Calculated properties

gas-phase reaction cyclo[CH(SiH3)CHCHCHCH] → CpH + SiH2 by rev-vdW-DF2//PBE0-D3(BJ) (remark: not checked against measurements) -> ΔrH(298 K) 240.2 kJ/mol
unpassivated Ru(0001) surface, reaction MoOCl4 → MoOCl3* + Cl* (dissociative adsorption), 1.01 nm² cell by r²SCAN+rVV10 (remark: not checked against measurements; other bonds change too) -> E(product) − E(separated reactants) -5.66 eV
splitting of surface-bound MoO2 into surface-bound MoO and one oxygen adatom on the molybdenum/silicon-terminated (110) face of tetragonal MoSi2 by rev-vdW-DF2 -> dTS(Mo-O), breaking bond 3.11 Å, ν‡ (magnitude of the imaginary frequency, fixed slab) 190 1/cm, q_Bader(ads) at the TS -1.81 e, ΔZPE‡ (forward) -0.02 eV
α-alumina, Ru_i, net spin 0 μB at charge +2 and 1 μB at charge +1 by r²SCAN + one-dimensional multiphonon theory with HSE06 coupling (remark: from an extrapolated curve; depends on where the coupling is taken; such values missed their lab check badly, and real capture can be far faster) -> σn (direct multiphonon, 300 K, q = +2) 2.2e-14 cm²
B–C pair (neutral atoms, isolated), lowest electronic state found by scalar-relativistic r²SCAN -> excitation energy from the lowest to the next electron configuration found at 0.9 Å 0.49 eV, excitation energy from the lowest to the next electron configuration found at 1 Å 0.40 eV, excitation energy from the lowest to the next electron configuration found at 1.2 Å 0.49 eV
CH2NH on the Co/Si-terminated (110) surface of CoSi2 by detailed balance with unit sticking on RPBE//rev-vdW-DF2 (remark: the same calculation in rev-vdW-DF2 missed its lab check on binding energies) -> log10 of the rate constant for desorption in s⁻¹ at 200 °C 4.0, log10 of the rate constant for desorption in s⁻¹ at 300 °C 6.3, log10 of the rate constant for desorption in s⁻¹ at 400 °C 7.9
tetragonal (P42/nmc) ZrO2 with Sr on 6.25% of the cation sites and compensating vacancies on 3.12% of the O sites, clamped to the polar phase's (111) plane at 0% biaxial strain, in its own lowest orientation, one quasi-random Zr30Sr2O62 cell by r²SCAN+rVV10 -> density ρ 5.949 g/cm^3, effective phonon frequency of the polar modes 224 1/cm
monoclinic HfO2 in P21/c, interstitial B, net spin 1 μB at charge 0 and 0 μB at charge -1 by HSE06 (remark: one charge is never the lowest (negative U)) -> (0/-) CTL above the VBM 4.75 eV, (0/-) CTL below the CBM 0.97 eV
amorphous InGaZnO4 (cooled at 270 K/ps), O atom (bonded to 2 Ga and 1 Zn; 3.45 Å from the defect) at an O vacancy holding one H (charge +1; as H on metal; the missing O was bonded to 2 In, 1 Ga and 1 Zn; nearest metals Ga at 1.8 Å, In at 2.2 Å, In at 2.3 Å, Zn at 2.4 Å and In at 3.6 Å) by r²SCAN (remark: not checked against measurements; a learned potential made the glass; without the cell's charged background, about 0.2 eV higher per unit of positive charge; with the core hole its sign may differ) -> initial-state O 1s core-level binding energy shift relative to the O average in the defect-free film 0.46 eV, initial-state O 1s core-level shift (CLS) from the same atom's binding energy in the pristine structure 0.18 eV
gas-phase dissociative electron attachment e⁻ + MoCl(NCMe) → Mo(NCMe)⁻ + Cl, NCMe: acetonitrile by CCSD(T)//ωB97X-D3(BJ) (remark: not checked against measurements; a ground state's spin is unsure) -> thermodynamic threshold energy at 0 K 3.81 eV
SiH* dissociation into H* and Si* on SiCl-covered Mo(110) (SiCl coverage 7.1 nm⁻²), 1.12 nm² cell by RPBE//rev-vdW-DF2 (remark: not checked against measurements) -> ΔE_rxn (species adsorbed separately) 0.78 eV
gas-phase NbF5 + SiH3 abstraction product complex before separation into NbF4 and SiH3F, doublet by PW6B95-D3(BJ)//ωB97X-D3(BJ) (remark: not checked against measurements) -> ΔH_298 with respect to the isolated reactants -150.7 kJ/mol
1T-HfS2 in P-3m1, interstitial Ta by DD-RSH-CAM (remark: this charge state isn't settled) -> nearest-neighbour Ta–S distance, charge state +5 2.44 Å, nearest-neighbour Ta–S distance, charge state +4 2.45 Å, nearest-neighbour Ta–S distance, charge state +3 2.49 Å, nearest-neighbour Ta–S distance, charge state +2 2.52 Å, nearest-neighbour Ta–S distance, charge state +1 2.52 Å, nearest-neighbour Ta–S distance, charge state 0 2.52 Å
monoclinic (P21/c) Hf0.75Zr0.25O2 with Sr on 3.12% of the cation sites and compensating vacancies on 1.56% of the O sites, stress-free, one quasi-random Hf23Zr8SrO63 cell by r²SCAN+rVV10 (remark: not checked against measurements) -> mean electronic dielectric constant 4.61
a Ge dangling bond (backed by three Ge) near the interface of SiO2 on Ge(001), 0.7 Å into the Ge from interface 1, total charge +1, reaction: Ge-H + H in a bond of the channel → bare Ge + H2 by r²SCAN (remark: one path at one site in one model; not checked against measurements) -> relative energy of the initial configuration (zero: isolated neutral dangling bond + gaseous H2 + hole at the top of the Ge valence band) 0.46 eV, energy of the activated complex (ref. neutral DB alone, H2(g) and one hole at the Ge VB edge) 1.33 eV, final-state energy EFS measured from the separated neutral dangling bond, gas-phase H2 and hole at the top of the Ge valence band 0.63 eV
amorphous indium gallium zinc oxide with an atomic ratio of In:Ga:Zn = 1:1:2, O vacancy (charge +1; the missing O was bonded to 2 In and 2 Zn; nearest metals Zn at 2.0 Å, In at 2.1 Å, In at 2.3 Å, Zn at 2.4 Å and In at 3.2 Å) by HSE06 (remark: not checked against measurements; a learned potential made the glass) -> energy relative to the average of the two neighboring charge states (positive if this form is never stable) 0.93 eV